Simulation summary

- trigonal Ta2VC3 (P-3m1, #164): PET-OMat-S (machine-learned potential) formation enthalpy -0.56 eV atom⁻¹
- orthorhombic Ba2MnGe3 (Fddd, #70): DFT-PBE formation enthalpy -0.37 eV atom⁻¹
- monoclinic AsGaB2N4 (Pm, #6): MACE-MPA-0 (machine-learned potential) formation enthalpy -0.12 eV atom⁻¹
- tetragonal V3PdCu3In (P4mm, #99): revPBE formation enthalpy 0.03 eV atom⁻¹
- orthorhombic GeZnSSe (Amm2, #38): rev-vdW-DF2 formation enthalpy -0.27 eV atom⁻¹
- Zn2HfSiO6 (R3): WC formation enthalpy -2.47 eV atom⁻¹
- monoclinic CaZn3O4 (Pm, #6): LAK (remark: doubtful: it includes the strain energy of another functional's geometry) formation enthalpy -2.08 eV atom⁻¹
- tetragonal TiWO5 (I4mm, #107): PW91 formation enthalpy -2.48 eV atom⁻¹
- Ni2Co3AgAl6 (P-3m1): PET-OMat-S (machine-learned potential) formation enthalpy -0.45 eV atom⁻¹
- orthorhombic Cr2MoO9 (Cmmm, #65): TPSS (remark: doubtful: it includes the strain energy of another functional's geometry) formation enthalpy -1.35 eV atom⁻¹
- rhombohedral BaSc2TiO6 (R32, #155): DFT-PBE formation enthalpy -3.04 eV atom⁻¹
- Ag2InSn (P-6m2): DFT-r2SCAN (remark: doubtful: it includes the strain energy of another functional's geometry) formation enthalpy 0.11 eV atom⁻¹